Calculated properties

crystal; space group; method; remark; mixing energy relative to Sc3InN4 and Sc3AlN4 in the P2/c structure [meV per atom]
ordered Sc0.75Al0.125In0.125N; P2; DFT (LDA); doubtful: it includes the strain energy of another functional's geometry; 14.75